DFT results

BBiHf2 (space group R-3m)
functional: r2SCAN
nearest neighbours (Hf–B): 2.37 Å
nearest neighbours (Hf–Bi): 3.14 Å

PdS4U (space group P2/m)
functional: r2SCAN+rVV10
nearest neighbours (Pd–S): 2.47 Å
nearest neighbours (U–S): 2.59 Å

niobium pentafluoride (space group Pnma)
functional: r2SCAN+rVV10
nearest neighbours (Nb–F): 1.83 Å

AsClS (space group P21/c)
functional: r2SCAN+rVV10
nearest neighbours (As–Cl): 2.27 Å
nearest neighbours (As–S): 2.27 Å

AgCl6RbSn (space group P-31c)
functional: r2SCAN+rVV10
nearest neighbours (Sn–Cl): 2.45 Å
nearest neighbours (Ag–Cl): 2.73 Å
nearest neighbours (Rb–Cl): 3.22 Å

CrGaMn2O6 (space group P1)
functional: r2SCAN+U
nearest neighbours (Mn–O): 1.90 Å
nearest neighbours (Ga–O): 1.91 Å
nearest neighbours (Cr–O): 1.96 Å

Ge10Ho5Os4 (space group P4/mbm)
functional: r2SCAN
nearest neighbours (Os–Ge): 2.44 Å
nearest neighbours (Ho–Ge): 2.88 Å

RbNa2RhH6 (space group P-3m1)
functional: r2SCAN
nearest neighbours (Rh–H): 1.66 Å
nearest neighbours (Na–H): 2.26 Å
nearest neighbours (Rb–H): 2.82 Å

AlNi14Zn (space group Amm2)
functional: r2SCAN
nearest neighbours (Ni–Al): 2.46 Å
nearest neighbours (Ni–Ni): 2.46 Å
nearest neighbours (Ni–Zn): 2.46 Å

Al4CoGe2Sc2 (space group I4/mmm)
functional: r2SCAN
nearest neighbours (Co–Al): 2.38 Å
nearest neighbours (Sc–Ge): 2.75 Å

Fe2Na3O6Pd (space group C2/m)
functional: r2SCAN+U
nearest neighbours (Fe–O): 2.02 Å
nearest neighbours (Pd–O): 2.06 Å
nearest neighbours (Na–O): 2.26 Å

AgAuSr2 (space group P21/m)
functional: r2SCAN
nearest neighbours (Ag–Au): 2.91 Å
nearest neighbours (Sr–Ag): 3.29 Å
nearest neighbours (Sr–Au): 3.30 Å

AsIrPd (space group P4/nmm)
functional: r2SCAN
nearest neighbours (Pd–As): 2.39 Å
nearest neighbours (Ir–As): 2.47 Å

Al2Ca3Sn2 (space group Immm)
functional: r2SCAN
nearest neighbours (Al–Al): 2.50 Å
nearest neighbours (Al–Sn): 2.68 Å
nearest neighbours (Ca–Al): 3.27 Å

AuS2V (space group P63/mmc)
functional: r2SCAN
nearest neighbours (Au–S): 2.33 Å
nearest neighbours (V–S): 2.36 Å

NaLi2PdCl6 (space group P1)
functional: r2SCAN
nearest neighbours (Pd–Cl): 2.33 Å
nearest neighbours (Li–Cl): 2.42 Å
nearest neighbours (Na–Cl): 2.66 Å

lithium tin trichloride (space group R3c)
functional: r2SCAN+rVV10
nearest neighbours (Li–Cl): 2.46 Å
nearest neighbours (Sn–Cl): 2.63 Å

AgHI (space group C2/m)
functional: r2SCAN+rVV10
nearest neighbours (H–H): 0.74 Å
nearest neighbours (Ag–I): 2.86 Å

NbRh (space group P2/m)
functional: r2SCAN
nearest neighbours (Nb–Rh): 2.73 Å

Al3Si4Y2 (space group Cmce)
functional: r2SCAN
nearest neighbours (Al–Si): 2.48 Å
nearest neighbours (Y–Si): 3.02 Å

CuTe4V2 (space group Pm)
functional: r2SCAN
nearest neighbours (Cu–Te): 2.53 Å
nearest neighbours (V–Te): 2.63 Å

η-OZn3Zr3
functional: r2SCAN
nearest neighbours (Zr–O): 2.26 Å
nearest neighbours (Zn–Zn): 2.60 Å

Al12Ca (space group I4/mmm)
functional: r2SCAN
nearest neighbours (Al–Al): 2.67 Å
nearest neighbours (Ca–Al): 3.29 Å

As3MnRh4Y2 (space group P-4m2)
functional: r2SCAN
nearest neighbours (Rh–As): 2.36 Å
nearest neighbours (Mn–Rh): 2.47 Å
nearest neighbours (Y–As): 3.10 Å

ordered Ti2Ge0.5Si0.5C (space group P-6m2)
functional: r2SCAN
nearest neighbours (Ti–C): 2.11 Å
nearest neighbours (Ti–Si): 2.68 Å
nearest neighbours (Ti–Ge): 2.73 Å

Ag7CaF12 (space group Immm)
functional: r2SCAN
nearest neighbours (Ag–F): 2.08 Å
nearest neighbours (Ca–F): 2.26 Å

MgCoSn2V3(PO4)6 (space group P1)
functional: r2SCAN+U
nearest neighbours (P–O): 1.49 Å
nearest neighbours (V–O): 1.84 Å
nearest neighbours (Mg–O): 1.98 Å
nearest neighbours (Co–O): 2.00 Å
nearest neighbours (Sn–O): 2.23 Å

CdFrGdSe3 (space group Cmcm)
functional: r2SCAN+rVV10
nearest neighbours (Cd–Se): 2.60 Å
nearest neighbours (Gd–Se): 2.92 Å
nearest neighbours (Fr–Se): 3.67 Å

Bi4Ti3Y (space group Fmmm)
functional: r2SCAN
nearest neighbours (Ti–Bi): 2.90 Å
nearest neighbours (Y–Bi): 3.13 Å

NiAuZn3 (space group P21/m)
functional: r2SCAN
nearest neighbours (Ni–Zn): 2.55 Å
nearest neighbours (Au–Zn): 2.61 Å

Li14O14Rb2Sn3 (space group Immm)
functional: r2SCAN
nearest neighbours (Li–O): 1.88 Å
nearest neighbours (Sn–O): 2.05 Å
nearest neighbours (Rb–O): 3.02 Å

Cl2F6NpRb (space group Immm)
functional: r2SCAN+rVV10
nearest neighbours (Cl–Cl): 2.00 Å
nearest neighbours (Np–F): 2.06 Å
nearest neighbours (Rb–F): 2.70 Å